Relaxed structures from a DFT study of Na on Al's site in Ga7AlAs8 (F-43m)

They can include metastable forms and reference structures, such as a clean host or a free molecule. Learned potentials proposed many of the starting structures, and made any amorphous part.

A periodic cell (Al7As64Ga56Na, charge -2), relaxed in r2SCAN:
128
Lattice="-11.3396 0 11.3396 0 11.3396 11.3396 -11.3396 11.3396 0" pbc="T T T"
As -1.417 1.419 1.417
As -4.254 4.253 1.411
As -7.087 7.086 1.413
As -9.922 9.923 1.416
Ga -5.667 2.833 2.833
Ga -11.343 8.511 2.831
As -9.946 12.732 4.25
As -4.251 1.412 4.252
As -7.084 4.254 4.255
As -1.411 4.253 4.254
As -9.927 7.087 4.252
As -4.252 7.087 4.252
As -12.73 9.947 4.253
As -7.086 9.927 4.254
Ga -8.507 2.834 5.673
Ga -2.833 2.833 5.667
Al -5.671 5.675 5.67
Ga -8.508 8.508 5.668
Al -11.342 11.345 5.669
As -7.087 1.412 7.087
As -9.93 4.254 7.085
As -4.255 4.255 7.083
As -12.778 7.085 7.084
As -7.088 7.088 7.088
As -1.412 7.086 7.087
As -15.595 9.9 7.083
As -9.926 9.925 7.085
As -4.254 9.928 7.086
As -12.759 12.757 7.091
As -7.087 12.776 7.087
As -9.902 15.592 7.086
Ga -5.672 2.834 8.506
Ga -8.508 5.666 8.508
Ga -11.347 8.493 8.492
Ga -5.668 8.509 8.508
Ga -14.186 11.329 8.494
Ga -8.493 11.344 8.494
Ga -11.332 14.185 8.496
Ga -14.172 17.01 8.506
As -9.921 1.419 9.92
As -12.732 4.255 9.947
As -7.085 4.253 9.929
As -15.595 7.083 9.901
As -9.921 7.089 9.922
As -4.252 7.087 9.926
As -18.424 9.945 9.946
As -12.758 9.918 9.92
As -7.086 9.924 9.926
As -1.416 9.923 9.921
As -4.25 12.733 9.945
As -15.589 12.757 9.921
As -9.92 12.756 9.92
As -12.755 15.592 9.924
As -7.086 15.592 9.902
As -9.944 18.429 9.945
Ga -11.339 0.004 11.339
Al -11.34 5.673 11.34
Ga -19.846 8.511 11.334
Ga -14.187 8.493 11.331
Ga -8.491 8.492 11.349
Ga -2.831 8.512 11.343
Al -17.011 11.344 11.336
Ga -11.34 11.339 11.341
Al -5.669 11.345 11.341
Ga -19.85 14.172 11.346
Ga -14.185 14.185 11.347
Ga -8.495 14.185 11.332
Al -11.339 17.015 11.338
Ga -17.008 17.01 11.359
As -9.947 4.256 12.73
As -4.254 9.948 12.729
As -18.429 12.732 12.732
As -12.732 18.431 12.731
As -12.758 7.09 12.758
As -7.083 7.083 12.779
As -15.593 9.924 12.752
As -9.92 9.918 12.759
As -12.76 12.758 12.76
As -7.091 12.757 12.759
As -15.593 15.593 12.777
As -9.925 15.593 12.753
Ga -14.171 5.666 14.172
Ga -17.01 8.508 14.171
Ga -11.33 8.492 14.188
Ga -19.847 11.343 14.17
Ga -14.186 11.344 14.186
Ga -8.492 11.329 14.187
Ga -22.671 14.173 14.168
Ga -17.067 14.166 14.167
Ga -11.346 14.186 14.184
Ga -19.848 16.951 14.17
Ga -8.507 17.01 14.172
Ga -14.165 17.067 14.165
Ga -16.95 19.85 14.168
Ga -14.169 22.672 14.168
As -18.503 15.51 15.517
As -15.513 18.5 15.515
As -9.9 7.083 15.596
As -12.753 9.923 15.593
As -7.082 9.9 15.595
As -15.593 12.776 15.593
As -9.92 12.757 15.589
As -12.777 15.593 15.592
Ga -14.171 8.508 17.012
Al -11.337 11.344 17.01
Ga -17.009 11.361 17.009
Ga -19.852 14.166 16.952
Ga -22.659 17.009 17.011
Na -17.005 17.002 17.003
Ga -11.36 17.011 17.007
Ga -14.167 19.851 16.951
Ga -17.008 22.661 17.009
Ga -14.167 14.168 17.067
Ga -19.847 19.848 17.067
As -9.946 9.946 18.423
As -12.733 12.733 18.428
As -15.516 15.513 18.502
As -18.498 18.494 18.5
Ga -11.333 8.511 19.846
Ga -14.17 11.344 19.847
Ga -11.346 14.172 19.85
Ga -14.169 16.951 19.849
Ga -17.065 19.848 19.848
Ga -19.848 22.671 19.848
Ga -16.951 14.168 19.851
Ga -19.85 17.065 19.851
Ga -14.168 14.173 22.673
Ga -17.01 17.01 22.659

A periodic cell (Al7As64Ga56Na, atomic moments summing to 1.1 μB), relaxed in r2SCAN:
128
Lattice="-11.3396 0 11.3396 0 11.3396 11.3396 -11.3396 11.3396 0" pbc="T T T"
Ga -8.503 8.498 0.012
As -1.422 1.404 1.424
As -4.25 4.246 1.416
As -7.084 7.081 1.424
As -9.926 9.913 1.425
Ga -5.67 2.833 2.835
Ga -8.505 11.33 2.84
Ga -11.337 14.164 2.833
As -9.93 12.741 4.249
As -4.254 1.409 4.255
As -7.082 4.25 4.259
As -1.414 4.246 4.251
As -9.919 7.076 4.259
As -4.249 7.083 4.253
As -12.729 9.94 4.257
As -7.083 9.918 4.256
Al -5.67 5.675 5.67
Ga -14.134 8.511 5.688
Ga -8.503 8.502 5.672
Al -11.329 11.349 5.684
Ga -14.175 14.172 5.671
Ga -11.336 17.008 5.671
As -7.088 1.411 7.089
As -9.925 4.242 7.091
As -4.258 4.251 7.082
As -12.758 7.062 7.105
As -7.089 7.081 7.09
As -1.42 7.081 7.085
As -15.587 9.916 7.087
As -9.921 9.919 7.087
As -4.254 9.921 7.086
As -12.758 12.755 7.089
As -7.081 12.764 7.091
As -9.919 15.578 7.076
Ga -8.506 5.662 8.507
Ga -11.337 8.497 8.501
Ga -5.67 8.503 8.504
Ga -0.008 8.499 8.505
Ga -14.168 11.337 8.508
Ga -8.495 11.338 8.497
Ga -2.834 11.332 8.509
Ga -17.006 14.171 8.505
Ga -11.337 14.17 8.503
Ga -14.176 17 8.505
Ga -16.982 8.536 8.564
Ga -8.546 16.97 8.553
As -9.922 1.406 9.924
As -12.735 4.242 9.947
As -7.089 4.242 9.925
As -15.574 7.064 9.924
As -9.921 7.083 9.921
As -4.258 7.076 9.922
As -12.751 9.918 9.923
As -7.086 9.919 9.922
As -1.42 9.913 9.929
As -4.247 12.744 9.929
As -15.588 12.752 9.92
As -9.915 12.755 9.919
As -12.756 15.585 9.921
As -7.069 15.575 9.92
As -18.431 9.95 9.962
As -9.949 18.431 9.952
Al -11.344 5.676 11.336
Ga -14.174 8.5 11.338
Ga -8.502 8.498 11.336
Ga -11.336 11.342 11.337
Al -5.679 11.353 11.323
Ga -19.848 14.165 11.345
Ga -14.173 14.168 11.337
Ga -8.498 14.174 11.339
Ga -2.831 14.163 11.338
Ga -17.01 17.001 11.347
Al -11.345 16.991 11.344
Ga -5.671 17.009 11.339
Ga -14.183 19.832 11.343
Ga -11.341 22.67 11.345
Al -16.997 11.354 11.356
As -9.954 4.242 12.727
As -4.256 9.947 12.724
As -12.741 18.425 12.744
As -12.757 7.086 12.757
As -7.1 7.07 12.757
As -15.588 9.922 12.754
As -9.92 9.919 12.753
As -18.435 12.74 12.752
As -12.755 12.753 12.759
As -7.086 12.755 12.757
As -15.599 15.572 12.758
As -9.922 15.588 12.755
Ga -5.677 8.519 14.131
Ga -14.144 16.971 14.149
Ga -14.171 5.667 14.172
Ga -17.003 8.507 14.175
Ga -11.34 8.503 14.172
Ga -14.179 11.341 14.18
Ga -8.505 11.34 14.17
Ga -17.037 14.163 14.184
Ga -11.336 14.172 14.178
Ga -19.857 16.947 14.16
Ga -8.504 17 14.176
Ga -11.34 19.831 14.186
Ga -14.18 22.662 14.181
As -15.409 18.591 15.408
As -18.48 15.54 15.534
As -9.924 7.07 15.575
As -12.755 9.921 15.589
As -7.085 9.916 15.586
As -15.588 12.762 15.595
As -9.92 12.752 15.591
As -12.76 15.57 15.606
Ga -14.173 8.508 17.008
Ga -8.562 8.541 16.986
Ga -17.009 11.35 17.008
Al -11.36 11.357 16.998
Ga -19.831 14.166 16.983
Ga -8.505 14.171 17.008
Ga -11.345 17.002 17.01
Na -17.08 17.274 17.018
Ga -17.011 22.672 17.012
Ga -14.195 14.178 17.063
As -9.964 9.955 18.429
As -12.754 12.745 18.435
As -15.581 15.58 18.438
As -18.666 18.658 18.666
Ga -16.954 14.177 19.826
Ga -14.178 16.925 19.843
Ga -19.844 22.671 19.845
Ga -11.344 14.164 19.851

A periodic cell (Al3As32Ga28Na, charge -1, atomic moments summing to 0.6 μB), relaxed in r2SCAN with forces of up to 0.10 eV/Å left:
64
Lattice="0 11.3396 0 -11.3396 0 0 0 0 11.3396" pbc="T T T"
Al -5.666 -0.001 0.02
Ga -0.003 0.005 0.002
Ga -2.847 2.843 0.007
Ga -5.677 5.68 0.009
Al -0.037 5.665 0.025
Ga -8.499 8.494 0.008
Ga -2.83 8.513 0.003
As -7.095 1.409 1.402
As -1.423 1.423 1.421
As -9.958 4.242 1.385
As -4.256 4.266 1.434
As -7.085 7.089 1.44
As -1.42 7.097 1.42
As -9.921 9.925 1.414
As -4.246 9.941 1.408
Ga -8.507 0.008 2.836
Ga -2.842 0.014 2.841
Ga -5.705 2.848 2.837
Ga -0.01 2.842 2.846
Ga -8.527 5.62 2.804
Ga -5.594 8.496 2.844
Ga -0.003 8.511 2.829
Ga -2.857 5.74 2.862
As -7.178 4.192 4.169
As -9.925 7.08 4.241
As -4.242 7.111 4.248
As -7.068 9.93 4.241
As -1.411 9.938 4.243
As -9.962 1.385 4.255
As -4.254 1.443 4.258
As -1.434 4.263 4.259
Ga -8.519 2.824 5.609
Ga -2.84 8.496 5.594
Ga -8.545 8.557 5.636
Ga -5.674 0.022 5.675
Al -0.034 0 5.665
Ga -2.846 2.857 5.717
Ga -0.012 5.68 5.678
Na -5.891 5.776 5.808
As -1.409 1.414 7.095
As -7.082 1.454 7.082
As -9.921 4.244 7.074
As -4.213 4.239 7.133
As -1.44 7.091 7.088
As -4.237 9.93 7.068
As -9.957 9.96 7.095
As -7.349 7.339 7.35
Ga -8.488 0.021 8.487
Ga -2.839 0.011 8.51
Ga -11.334 2.836 8.505
Ga -5.601 2.841 8.501
Ga -2.821 5.615 8.509
Ga -5.63 8.548 8.54
Ga -0.007 8.496 8.5
Ga -8.562 5.643 8.563
As -9.92 1.414 9.919
As -7.072 4.243 9.918
As -1.398 4.244 9.944
As -4.235 7.079 9.925
As -1.415 9.926 9.921
As -7.097 9.951 9.947
As -4.259 1.395 9.956
As -9.972 7.085 9.972
Ga -8.505 2.837 11.332

A periodic cell (Al3As32Ga28Na, net moment 2 μB), relaxed in HSE06:
64
Lattice="0 11.3396 0 -11.3396 0 0 0 0 11.3396" pbc="T T T"
Al -0.02 5.685 0.009
Ga -2.816 8.522 0.012
Al -5.654 11.314 0.01
As -7.092 1.399 1.381
As -1.409 1.424 1.417
As -9.939 4.246 1.38
As -4.211 4.29 1.409
As -7.048 7.126 1.408
As -1.406 7.097 1.416
As -9.914 9.931 1.415
As -4.242 9.929 1.418
Ga -8.491 0 2.834
Ga -11.336 2.846 2.833
Ga -5.606 2.804 2.755
Ga -8.537 5.735 2.754
Ga -0.001 8.519 2.829
Ga -2.82 11.337 2.83
Ga -2.863 5.769 2.873
Ga -5.573 8.474 2.875
As -7.354 3.99 3.951
As -9.968 1.369 4.24
As -4.231 1.429 4.249
As -1.408 4.289 4.225
As -7.05 9.928 4.228
As -4.325 7.013 4.333
As -9.91 7.109 4.25
As -1.422 9.916 4.253
Ga -2.78 2.842 5.644
Ga -2.873 8.465 5.596
Ga -5.656 0.006 5.661
Ga -8.565 2.776 5.669
Na -5.938 5.347 5.744
Ga -11.33 5.681 5.66
Ga -8.49 8.55 5.651
Al -0.024 11.31 5.662
As -7.06 1.439 7.078
As -1.387 1.413 7.095
As -9.899 4.279 7.08
As -1.404 7.117 7.061
As -9.921 9.948 7.094
As -4.223 9.932 7.063
As -4.074 4.132 7.24
As -7.178 7.23 7.205
Ga -8.485 0.026 8.49
Ga -2.825 0.006 8.499
Ga -5.628 2.815 8.543
Ga -11.31 2.852 8.49
Ga -8.516 5.718 8.533
Ga -2.776 5.713 8.524
Ga -11.329 8.513 8.499
Ga -5.635 8.551 8.512
As -9.908 1.428 9.916
As -1.386 4.246 9.929
As -7.067 4.274 9.907
As -4.233 7.109 9.926
As -7.09 9.947 9.925
As -1.405 9.932 9.92
As -4.236 1.383 9.958
As -9.95 7.101 9.955
Ga -11.328 0.011 11.335
Ga -2.823 2.842 11.336
Ga -8.483 2.855 11.314
Ga -5.655 5.681 11.333
Ga -8.496 8.515 11.335

A periodic cell (Al3As32Ga28Na, charge -1, net moment 1 μB), relaxed in HSE06:
64
Lattice="0 11.3396 0 -11.3396 0 0 0 0 11.3396" pbc="T T T"
As -7.08 1.395 1.374
As -1.399 1.429 1.419
As -9.933 4.253 1.378
As -4.206 4.296 1.406
As -7.038 7.129 1.404
As -1.396 7.101 1.408
As -9.905 9.934 1.416
As -4.23 9.935 1.41
Ga -8.478 -0.001 2.841
Ga -2.819 0.008 2.836
Ga -5.587 2.79 2.752
Ga -11.333 2.856 2.843
Ga -8.543 5.754 2.756
Ga -11.328 8.517 2.834
Ga -2.838 5.765 2.87
Ga -5.571 8.496 2.87
As -7.414 3.924 3.888
As -9.963 1.369 4.243
As -1.416 4.273 4.247
As -7.062 9.918 4.247
As -4.212 1.44 4.273
As -9.897 7.124 4.272
As -4.284 7.051 4.298
As -1.417 9.918 4.25
Na -5.946 5.351 5.55
Ga -2.859 8.475 5.616
Ga -5.654 0.005 5.659
Ga -8.567 2.769 5.695
Ga -2.781 2.848 5.731
Ga -11.328 5.679 5.66
Ga -8.48 8.545 5.731
Al -0.019 11.309 5.671
As -7.04 1.448 7.092
As -1.366 1.4 7.095
As -4.164 4.232 7.114
As -9.887 4.294 7.094
As -1.407 7.103 7.076
As -7.088 7.151 7.093
As -4.232 9.926 7.077
As -9.927 9.962 7.095
Ga -8.478 0.028 8.492
Ga -2.821 0.008 8.5
Ga -11.305 2.854 8.493
Ga -5.56 2.859 8.506
Ga -2.807 5.654 8.495
Ga -8.47 5.775 8.499
Ga -11.323 8.512 8.499
Ga -5.684 8.519 8.487
As -9.894 1.438 9.919
As -7.055 4.279 9.877
As -1.382 4.257 9.927
As -9.938 7.096 9.95
As -4.231 7.103 9.899
As -7.074 9.949 9.922
As -1.398 9.933 9.918
As -4.235 1.392 9.951
Ga -11.319 0.016 11.334
Ga -2.816 2.843 11.331
Ga -8.46 2.872 11.307
Ga -5.651 5.683 11.315
Al -0.01 5.687 11.338
Ga -8.49 8.519 11.328
Ga -2.819 8.513 11.334
Al -5.643 11.317 11.337

A periodic cell (Al3As32Ga28Na, charge -2), relaxed in HSE06:
64
Lattice="0 11.3396 0 -11.3396 0 0 0 0 11.3396" pbc="T T T"
Al -0.005 5.668 0.005
Al -5.668 11.331 0.004
As -7.087 1.393 1.384
As -1.417 1.417 1.416
As -9.942 4.247 1.383
As -4.248 4.251 1.423
As -7.084 7.088 1.423
As -1.398 7.086 1.398
As -9.919 9.919 1.415
As -4.25 9.938 1.398
Ga -8.499 -0.001 2.836
Ga -2.837 -0.001 2.837
Ga -11.336 2.837 2.836
Ga -5.714 2.82 2.813
Ga -8.515 5.621 2.812
Ga -2.834 5.721 2.832
Ga -11.335 8.498 2.837
Ga -5.614 8.502 2.833
As -4.249 1.428 4.248
As -7.159 4.176 4.15
As -1.424 4.251 4.247
As -9.908 7.085 4.248
As -4.2 7.136 4.199
As -7.085 9.912 4.247
As -1.398 9.937 4.25
As -9.95 1.386 4.252
Ga -8.506 2.83 5.603
Ga -2.834 8.502 5.613
Ga -2.812 2.818 5.712
Na -5.702 5.637 5.708
Ga -11.337 5.67 5.664
Ga -8.517 8.523 5.712
Ga -5.666 11.338 5.663
Al -0.004 11.331 5.667
As -7.075 1.438 7.074
As -1.384 1.392 7.087
As -9.898 4.26 7.075
As -1.423 7.087 7.082
As -4.249 9.914 7.083
As -9.942 9.951 7.087
As -4.148 4.172 7.161
As -7.164 7.189 7.163
Ga -8.489 0.016 8.488
Ga -11.321 2.846 8.488
Ga -5.604 2.829 8.506
Ga -2.813 5.622 8.514
Ga -8.508 5.732 8.507
Ga -11.337 8.499 8.497
Ga -5.714 8.524 8.515
Ga -2.836 11.338 8.498
As -9.915 1.421 9.915
As -4.252 1.385 9.949
As -1.383 4.248 9.941
As -7.076 4.26 9.897
As -4.25 7.085 9.906
As -1.416 9.919 9.92
As -7.088 9.953 9.941
As -9.952 7.084 9.95
Ga -11.335 0.001 11.335
Ga -8.488 2.846 11.321
Ga -2.837 2.838 11.335
Ga -5.665 5.67 11.337
Ga -8.498 8.499 11.335
Ga -2.838 8.497 11.335

A periodic cell (Al3As32Ga28Na, net moment 2 μB), relaxed in DD-RSH-CAM:
64
Lattice="0 11.3396 0 -11.3396 0 0 0 0 11.3396" pbc="T T T"
Al -0.022 5.685 0.01
Ga -2.817 8.522 0.013
Al -5.654 11.31 0.011
As -7.088 1.397 1.377
As -1.409 1.425 1.418
As -9.94 4.25 1.377
As -4.209 4.293 1.41
As -7.045 7.128 1.408
As -1.406 7.094 1.417
As -9.914 9.93 1.416
As -4.245 9.929 1.419
Ga -8.491 0.002 2.834
Ga -11.334 2.847 2.834
Ga -5.604 2.806 2.755
Ga -8.536 5.738 2.754
Ga 0 8.518 2.831
Ga -2.821 11.338 2.831
Ga -2.868 5.771 2.878
Ga -5.571 8.469 2.88
As -7.351 3.993 3.953
As -9.973 1.364 4.244
As -1.409 4.291 4.223
As -7.048 9.928 4.225
As -4.232 1.431 4.251
As -4.34 6.998 4.349
As -9.909 7.109 4.251
As -1.423 9.915 4.255
Ga -2.779 2.843 5.643
Ga -2.878 8.46 5.595
Ga -8.488 8.55 5.648
Ga -5.657 0.007 5.661
Ga -8.564 2.777 5.668
Na -5.947 5.338 5.748
Ga -11.329 5.681 5.66
Al -0.027 11.306 5.661
As -7.058 1.442 7.077
As -1.384 1.412 7.091
As -9.897 4.28 7.079
As -1.403 7.119 7.059
As -4.22 9.932 7.06
As -9.922 9.95 7.091
As -4.078 4.139 7.233
As -7.172 7.227 7.199
Ga -8.483 0.028 8.488
Ga -2.825 0.007 8.498
Ga -5.627 2.817 8.541
Ga -11.308 2.853 8.488
Ga -8.514 5.718 8.531
Ga -2.777 5.717 8.522
Ga -11.328 8.513 8.498
Ga -5.631 8.551 8.511
As -9.908 1.429 9.916
As -1.385 4.249 9.928
As -7.067 4.274 9.905
As -4.233 7.109 9.927
As -7.087 9.949 9.925
As -1.405 9.932 9.92
As -4.24 1.379 9.962
As -9.953 7.097 9.958
Ga -11.327 0.012 11.335
Ga -2.824 2.843 11.336
Ga -8.481 2.856 11.313
Ga -5.655 5.681 11.333
Ga -8.495 8.514 11.335

A periodic cell (Al3As32Ga28Na, charge -1, net moment 1 μB), relaxed in DD-RSH-CAM:
64
Lattice="0 11.3396 0 -11.3396 0 0 0 0 11.3396" pbc="T T T"
As -7.076 1.394 1.372
As -1.399 1.43 1.42
As -9.935 4.257 1.374
As -4.205 4.299 1.406
As -7.036 7.131 1.405
As -1.395 7.098 1.408
As -9.904 9.934 1.417
As -4.234 9.935 1.41
Ga -8.478 0.001 2.842
Ga -2.82 0.009 2.837
Ga -5.584 2.792 2.754
Ga -11.331 2.857 2.843
Ga -8.541 5.755 2.757
Ga -11.328 8.516 2.836
Ga -2.842 5.766 2.874
Ga -5.57 8.492 2.875
As -7.413 3.924 3.888
As -9.968 1.364 4.247
As -1.416 4.274 4.245
As -7.061 9.917 4.245
As -4.212 1.442 4.275
As -4.297 7.038 4.312
As -9.896 7.125 4.273
As -1.418 9.917 4.253
Na -5.953 5.341 5.549
Ga -2.864 8.471 5.617
Ga -5.654 0.006 5.659
Ga -8.566 2.771 5.695
Ga -2.781 2.85 5.729
Ga -11.327 5.68 5.659
Ga -8.478 8.544 5.729
Al -0.022 11.306 5.671
As -1.364 1.399 7.093
As -7.038 1.451 7.091
As -4.167 4.239 7.108
As -9.885 4.296 7.093
As -7.079 7.146 7.085
As -1.405 7.104 7.075
As -4.231 9.927 7.075
As -9.927 9.964 7.092
Ga -8.477 0.031 8.491
Ga -2.821 0.009 8.5
Ga -11.302 2.855 8.492
Ga -5.56 2.861 8.504
Ga -2.808 5.659 8.494
Ga -8.468 5.776 8.497
Ga -11.321 8.512 8.499
Ga -5.68 8.518 8.485
As -9.893 1.439 9.92
As -7.055 4.28 9.875
As -1.381 4.259 9.925
As -4.232 7.104 9.9
As -7.072 9.949 9.921
As -1.398 9.933 9.919
As -4.24 1.39 9.954
As -9.94 7.092 9.952
Ga -11.318 0.016 11.335
Ga -2.816 2.844 11.332
Ga -8.458 2.874 11.307
Ga -5.651 5.683 11.315
Al -0.013 5.687 11.338
Ga -8.489 8.519 11.329
Ga -2.82 8.513 11.335
Al -5.644 11.315 11.338

A periodic cell (Al3As32Ga28Na, charge -2), relaxed in DD-RSH-CAM:
64
Lattice="0 11.3396 0 -11.3396 0 0 0 0 11.3396" pbc="T T T"
Al -0.007 5.668 0.007
Al -5.668 11.33 0.006
As -7.085 1.392 1.382
As -1.417 1.417 1.416
As -9.943 4.25 1.381
As -4.248 4.251 1.423
As -7.084 7.088 1.423
As -1.397 7.084 1.397
As -9.919 9.919 1.415
As -4.252 9.938 1.397
Ga -8.499 -0.001 2.836
Ga -2.838 0 2.838
Ga -11.336 2.838 2.836
Ga -5.712 2.821 2.813
Ga -8.515 5.623 2.813
Ga -2.835 5.719 2.834
Ga -11.335 8.497 2.838
Ga -5.616 8.501 2.834
As -4.25 1.428 4.249
As -7.154 4.182 4.154
As -1.424 4.251 4.247
As -9.907 7.085 4.249
As -4.205 7.13 4.205
As -7.085 9.912 4.246
As -9.952 1.383 4.256
As -1.397 9.938 4.252
Ga -8.505 2.831 5.603
Ga -2.835 8.501 5.615
Ga -2.813 2.819 5.71
Na -5.703 5.636 5.708
Ga -11.338 5.67 5.664
Ga -8.517 8.522 5.71
Ga -5.666 11.338 5.664
Al -0.006 11.33 5.667
As -7.075 1.44 7.074
As -1.382 1.391 7.085
As -9.896 4.261 7.074
As -1.424 7.087 7.083
As -4.248 9.913 7.083
As -9.943 9.954 7.084
As -4.151 4.177 7.155
As -7.159 7.186 7.158
Ga -8.488 0.017 8.487
Ga -11.319 2.847 8.487
Ga -5.604 2.83 8.505
Ga -2.813 5.623 8.514
Ga -8.507 5.732 8.506
Ga -11.337 8.499 8.496
Ga -5.712 8.523 8.515
Ga -2.837 11.338 8.498
As -9.914 1.421 9.914
As -7.075 4.261 9.895
As -1.381 4.251 9.942
As -4.251 7.085 9.906
As -1.416 9.918 9.92
As -7.086 9.955 9.943
As -4.256 1.382 9.952
As -9.955 7.08 9.953
Ga -11.335 0.001 11.335
Ga -8.487 2.847 11.319
Ga -2.837 2.838 11.334
Ga -5.666 5.67 11.337
Ga -8.498 8.498 11.335
Ga -2.839 8.496 11.334
